H loss from adsorbed Si₂H₆ to give SiH₃SiH₂* and H* on the Co/Si termination of CoSi(100) after preadsorption of 8.5 Cl atoms nm⁻², 1.17 nm² surface supercell; r²SCAN+rVV10//rev-vdW-DF2 (remark: the same calculation in rev-vdW-DF2 missed its lab check on clean surfaces' barriers; the surface itself rearranges; the layer rearranges into a higher form than its reference, and a lower one may exist; the slab's lower magnetic state isn't used); reverse activation barrier from the separately adsorbed products: 0.68 eV
4H-SiC, F-Ga pair (FC–GaSi), 4H polytype, charge state +2, Si site: 4 C neighbours at 1.89–1.90 Å, C site: 4 Si neighbours at 1.89 Å; r2SCAN (remark: such values missed their lab check); initial-state C 1s binding-energy shift from the perfect crystal (one atom 3.2 Å from the defect's centre, the lower in value of 2 sorts there): 1.00 eV; initial-state C 1s binding-energy shift from the perfect crystal (one atom 3.2 Å from the defect's centre, the higher in value of 2 sorts there): 1.12 eV; initial-state C 1s binding-energy shift from the perfect crystal (one atom 3.3 Å from the defect's centre): 1.06 eV; initial-state C 1s binding-energy shift from the perfect crystal (one atom 3.4 Å from the defect's centre): 1.09 eV; initial-state Si 2p binding-energy shift from the perfect crystal (mean over 2 atoms 3.6 Å from the defect's centre): 0.46 eV; initial-state Si 2p binding-energy shift from the perfect crystal (mean over 2 atoms 3.9 Å from the defect's centre): 0.53 eV
non-crystalline In–Ga–Zn oxide with [In]:[Ga]:[Zn] = 3:1:1, O atom (bonded to 3 In and 1 Ga; 2.74 Å from the defect) at interstitial H (charge -1; as a hydroxyl; nearest metals In at 2.4 Å, In at 2.7 Å, In at 2.7 Å, In at 3.0 Å and Ga at 3.2 Å); LAK on r²SCAN geometries (remark: such values missed their lab check; a learned potential made the glass; the structure isn't a minimum in HSE06; it may ionize in a larger cell; metals trap two of the electrons, and in HSE06 such forms are almost never as stable as charge +1); quadrupole coupling C_Q of ¹⁷O: -2.06 MHz
Mn diffusion along the coincidence interface of Cu(111) with Ta-terminated WC-type TaN(0001), matched at 4:3 surface cells, rotated by 30°, TaN strained by -0.6% and -0.6%; r2SCAN (remark: this method missed its lab check; an idealized interface); energy of the substitutional Mn above the most stable state of Mn there: 0.00 eV; energy of the pair of substitutional Mn and a vacancy on Cu sites above the most stable state of Mn there: 0.44 eV
interstitial Y atom in a-SiO₂ with an OH:Si ratio of 1:6, net charge +1, mean of per-cell minimum-energy sites; r2SCAN (remark: this method missed its lab check; the glass is a bond-switching model); distance from Y to its nearest atom: 2.03 Å
Si₂H₆ adsorbed on F-precovered Rh(111) with 9.9 F atoms per nm², 1.01 nm² surface supercell; rev-vdW-DF2 (remark: it may split as it lands); shortest bond from adsorbate Si to surface Rh: 2.39 Å; shortest bond from adsorbate H to surface Rh: 1.62 Å; longest Si-H bond length within the adsorbate: 1.82 Å; Si-Si bond length within the adsorbate: 2.35 Å
α-cristobalite SiO2(101) with 4.9 single silanols per nm², C atom (in C10H28GeO2SbSi2; bonded to 2 H, O and C; one of 2 alike) of the adsorbed product of the step O-Ge(OEt)3* + Sb(SiMe3)3 → O-Ge(OEt)2(Sb(SiMe3)2)* + SiMe3(OEt) (earlier: Ge(OEt)4 binds at O-H and loses OEt as EtOH), coverage 0.61 per nm²; r²SCAN+rVV10 (remark: the product may have lower forms); shortest bond length C-H: 1.09 Å; longest bond length C-H: 1.10 Å; bond length C-O: 1.44 Å; bond length C-C: 1.51 Å; height above the adsorbate-free surface's top heavy atom: 2.2 Å
tetragonal (P4mm) KNbO₃(001) sandwiched between short-circuited Au(001) electrodes, 16 cation planes thick, ending in NbO2 below and KO above, fcc Au strained to fit the film, abrupt single-domain model, polarized toward the top interface, at the interface that the polarization points away from; r²SCAN+rVV10 (remark: not checked against measurements); areal density of contacts from the film's Nb to the electrode's Au: 6.3 per nm²; shortest length of contacts from the film's Nb to the electrode's Au: 3.02 Å; mean length of contacts from the film's Nb to the electrode's Au: 3.02 Å
RuSi (Pm3̄m), vacancy-assisted Al migration, substitutional on the Ru site, paired with a Ru vacancy, chemical potentials limited by the elemental phases or spontaneous vacancy formation, competing compounds neglected; optB86b-vdW on r²SCAN geometries (remark: the same calculation in r2SCAN missed its lab check; may not be converged with the cell's size; an upper bound; diffusion in real samples may be far faster); activation energy of diffusion with equilibrium vacancies (Ru-rich): 4.69 eV; activation energy of diffusion with equilibrium vacancies (Si-rich): 4.09 eV
a-HfO₂/ML-WSe₂, Hf atom (bonded to 6 O at 1.98 to 2.34 Å; 2.4 Å from the defect's centre; 2.5 Å into the amorphous HfO2 from the interface) at an O vacancy (charge +2; 1.5 Å into the amorphous HfO2 from the interface) in a stack; HSE06 ΔSCF on HSE06+D3(BJ) geometries (remark: atoms' shifts narrowly missed their lab check; one small model of the interface; includes a wider rearrangement of the stack; the frozen core made Hf's shifts 21% too large in test molecules); core-level Hf 4f binding-energy shift (relative to the mean line inside the amorphous HfO2 without the defect): 0.26 eV
F⁻-induced Ge-Ge bond breaking in Ge(GeH₃)(OH)₂-GeH₃ (a germanium cluster model) in water, no extra explicit H2O, [etchant] = 1 M, associative mechanism; r²SCAN-D4/SMD//B3LYP-D4 (remark: this method missed its lab check; with so few waters the barrier may be far off; ωB97M-V's barriers for Ge and SiGe are far above those from measured etch rates); Gibbs energy barrier at 25 °C (largest rise from the reactants or any minimum reached first): 57.1 kJ/mol; log10 of the Eyring rate per bond in s⁻¹ (25 °C, 1 mol/L of etchant): 2.8
MoC (P-6m2), Pt migration by the vacancy mechanism, on C's site, paired with a vacancy of C; r2SCAN; Bader charge of Pt (in the lowest state): -0.75 e; magnetic moment of Pt (in the lowest state): 0 μB; relaxation volume (in the lowest state): 12.9 Å³; shortest Pt-C distance (in the lowest state): 2.40 Å; shortest Pt-Mo distance (in the lowest state): 2.40 Å
non-crystalline In–Ga–Zn oxide with [In]:[Ga]:[Zn] = 1:1:2, in the absence of defects; r²SCAN ΔSCF (remark: such values missed their lab check; a learned potential made the glass); change in the mean binding-energy difference O 1s less Ga 2p (relative to crystalline β-Ga2O3, mean over 8 quenched samples): -0.25 eV; change in the mean binding-energy difference O 1s less Ga 2p (relative to crystalline β-Ga2O3, lowest of 8 quenched samples): -0.34 eV; change in the mean binding-energy difference O 1s less Ga 2p (relative to crystalline β-Ga2O3, highest of 8 quenched samples): -0.09 eV; scatter (1σ) of the change in the mean binding-energy difference O 1s less Ga 2p (over 8 quenched samples): 0.08 eV; change in the mean binding-energy difference O 1s less In 3d (relative to crystalline In2O3, mean over 8 quenched samples): 0.14 eV; change in the mean binding-energy difference O 1s less In 3d (relative to crystalline In2O3, lowest of 8 quenched samples): 0.10 eV
polar orthorhombic (Pca21) Hf0.5Zr0.5O2 with Ca on 6.25% of the cation sites and Ta on 12.5% of the cation sites, stress-free, one quasi-random Hf13Zr13Ta4Ca2O64 cell, single domain, axis 1 the long one and 3 along the polarization as counted from fluorite; HSE06 (remark: not checked against measurements); piezoelectric constant e33: -1.61 C/m²; piezoelectric constant e31: -2.34 C/m²; piezoelectric constant e32: -1.67 C/m²; piezoelectric constant e15: -0.29 C/m²; piezoelectric constant e24: 0.70 C/m²
cubic Y2O3 (Ia-3), Si on Y's site next to Zr on Y's site, charge +1, spin 1/2, on the Y site with 6 O at a mean 2.28 Å and the Y site with 6 O at a mean 2.28 Å, about C1 symmetry, nucleus: O with 4 Y at 2.24 to 2.31 Å, 4.25 Å from the atom with the most spin; r²SCAN on HSE06 geometries (remark: this charge is never the stable one); quadrupole coupling eQVzz/h of ¹⁷O: -1.02 MHz; net spin on the atom (in its Voronoi cell): 0.043 electrons
rutile TiO2 (P42/mnm), Ga on Ti's site next to interstitial H, charge 0; r2SCAN (remark: such values missed their lab check, which had only other elements); initial-state Ti 2p binding-energy shift from the perfect crystal (one atom 2.5 Å from the defect's centre): -0.10 eV; initial-state Ti 2p binding-energy shift from the perfect crystal (one atom 2.9 Å from the defect's centre, the lower in value of 2 sorts there): -0.22 eV; initial-state Ti 2p binding-energy shift from the perfect crystal (one atom 2.9 Å from the defect's centre, the higher in value of 2 sorts there): -0.11 eV; initial-state Ti 2p binding-energy shift from the perfect crystal (one atom 3.4 Å from the defect's centre): -0.10 eV; initial-state Ti 2p binding-energy shift from the perfect crystal (one atom 3.8 Å from the defect's centre): -0.03 eV
the gas-phase dissociative ionization e⁻ + PMe2(OiPr) → PMe(OiPr)⁺ + CH3 + 2 e⁻; ωB97M-V//ωB97X-D3(BJ) (remark: not checked against measurements); thermochemical threshold energy at 0 K: 9.85 eV
O vacancy with added NH near the a-SiO₂/a-InGaZnO₄ interface, 6.4 Å from interface 1 on the amorphous InGaZnO₄ side; HSE06 (remark: one site in one model; the passivant doesn't stay bonded at the defect); net spin moment (charge state +5): 1 μB; largest Hirshfeld spin of one atom, on N (charge state +5): 0.53 μB
clean (1̄11) face of HfO₂ in the monoclinic phase, C atom (bonded to O and Co, and to O of the surface) of intact adsorbed CoCp(CO)2, θ = 0.76 nm⁻²; r²SCAN on r²SCAN+rVV10 geometries; Bader charge of C (ground state): 1.28 e
luzonite-type Ga₃AlAs₄, K-for-Ga substitution (KGa), ordered phase of the alloy; DD-RSH-CAM (remark: a charge may not be stable); zero phonon line (electron capture at charge -1): 1.05 eV; relaxation energy (electron capture at charge -1): 0.36 eV; mean phonon energy (electron capture at charge -1): 14 meV; classical barrier to nonradiative capture (electron capture at charge -1): 0.33 eV; emission peak if radiative (electron capture at charge -1): 0.69 eV; emission width at 300 K (electron capture at charge -1): 0.33 eV
non-crystalline In–Ga–Zn oxide with [In]:[Ga]:[Zn] = 5:1:6, Ga atom (bonded to 4 O at 1.79 to 1.95 Å), defect-free quenched configuration #6; LAK on r²SCAN geometries (remark: such values missed their lab check; a learned potential made the glass); quadrupole coupling C_Q of ⁷¹Ga: 21.1 MHz
gaseous ZrCl3(NiPr2), name: trichloro(diisopropylamido)zirconium; G0W0@ωB97X-D3(BJ)//ωB97X-D3(BJ) (remark: not checked against measurements); binding energy of occupied level 7 (counted from the highest, with levels of like energy grouped): 12.6 eV; binding energy of occupied level 8 (counted from the highest, with levels of like energy grouped): 12.7 eV; binding energy of occupied level 9 (counted from the highest, with levels of like energy grouped): 13.1 eV; binding energy of occupied level 10 (counted from the highest, with levels of like energy grouped): 13.2 eV; binding energy of occupied level 11 (counted from the highest, with levels of like energy grouped): 13.8 eV; binding energy of occupied level 12 (counted from the highest, with levels of like energy grouped): 14.1 eV
Mo (Im3̄m), interstitial B paired with Al substituting for Mo, 108-site supercell, pair separation 3.51 Å, 2 common host neighbors, B coordinated by 6 Mo; r2SCAN; shortest B-Mo distance: 1.98 Å
Zn₂SnO₄ (P₄₁₂₂) with 6.25% F substitution for O (3.1×10²¹ cm⁻³), neutral dopants in a periodic cell, adjacent to 3 Zn and 1 Sn, pure-host r2SCAN lattice, point group 1 at the site, spin-orbit coupling excluded; LAK on r²SCAN geometries (remark: not checked against measurements; another form is close in energy, and other methods may prefer it); number of free electrons per dopant: 1
transition state of the gas-phase reaction MoO2(acac)2 + SiH3NHSiH3 → MoO2(N(SiH3)2)(acac) + Hacac, singlet path; second reactant: a molecular model of an imide bridge; surface modeled: silicon nitride; Hacac: acetylacetone (enol), acac: acetylacetonate; ωB97X-V; magnitude of the imaginary frequency: 934 cm-1; total Hirshfeld charge on the first reactant's atoms: 0.06 e
TiN (Fm-3m), open step along [11-2] on the Ti-ended (111) surface, unreconstructed, one layer high, from the vicinal (7 11 9) surface with terraces 13.4 Å wide, second lowest-energy edge termination in PBEsol at midway chemical potentials, whose least coordinated atom is Ti with 2 neighbours, stoichiometric, mean over the Ti atoms with 3 neighbours within 2.53 Å; PBEsol; outward displacement from the bulk site (normal to the vicinal surface): -0.09 Å; mean change in its bond lengths from the bulk: -3.6 %; centre of its occupied d states (relative to the Fermi level): -2.48 eV
amorphous GaZnO_x (Ga/Zn = 1/1), Ga atom (bonded to 4 O; 3.27 Å from the defect) at interstitial H (charge -1; as H on metal; nearest metals Zn at 1.7 Å, Zn at 1.7 Å, Zn at 3.2 Å, Ga at 3.3 Å and Ga at 3.3 Å); r2SCAN (remark: not checked against measurements; a learned potential made the glass; usually not the lowest form at this charge; without the cell's charged background, about 0.2 eV higher per unit of positive charge; with the core hole its sign may differ); initial-state Ga 1s binding-energy shift (relative to its element's mean in the defect-free film): 0.26 eV; initial-state Ga 1s binding-energy shift (relative to the same atom without the defect): 0.01 eV
SiH2I2 adsorbed on GaN(0001), with OH on three in four of the top Ga atoms and H2O on the rest, coverage 0.95 per nm², intact; rev-vdW-DF2//r²SCAN+rVV10 (remark: not checked against measurements; the slab has an unscreened polarization field; the surface is metastable, as it has a lower form; at best metastable, as a reacted form is lower in r2SCAN+rVV10; a bond of the surface opens); adsorption energy (negative if bound): -0.60 eV
near-interface V_O in a HfO₂/SiO₂/Si(001) heterostructure, 0.4 Å into the amorphous SiO2 from interface 3, the second interface of SiO2 with HfO2, at a site bonded to 2 Hf + 1 Si, Fermi level at the VBM of Si, against O2 molecules; r2SCAN (remark: one site in one model; not checked against measurements); formation energy (charge +1): 7.31 eV; formation energy (charge 0): 5.68 eV
Si(100)-(2×1) with a monolayer of hydrogen (one H on every dimerized Si), reaction Si-H* + Zr(NEtMe)4 → Si-NEtMe* + ZrH(NEtMe)3 (ligand's swap with surface hydrogen), 1.18 nm² surface cell; HSE06-D3(BJ)//r²SCAN+rVV10 (remark: crowded by its periodic images; its k-points omit Γ, so the gap may be too wide; the saddle covers only part of the step); theoretical gap of the thin slab with its surface states (at the transition state): 1.98 eV
molybdenite (MoS₂) (P6₃/mmc), C-Re pair (CS–ReMo), 2H polytype, at the measured lattice, charge +1, atom: Mo with 1 C at 2.01 Å and 5 S at 2.41 to 2.44 Å, 2.0 Å from the defect; r2SCAN; Bader charge of Mo (ground state): 1.34 e; change in the Bader charge of Mo (from the perfect crystal): 0.08 e
diffusion of the interstitial F along the (112)[1-10] symmetric tilt grain boundary in C11b WSi2; r2SCAN (remark: not checked against measurements); migration barrier (along [1-10]): 1.54 eV; migration barrier (along [11-1]): 1.60 eV; migration barrier in the easiest direction minus the bulk's: 1.22 eV; migration barrier in the easiest direction minus the bulk's, plus the segregation energy: -2.02 eV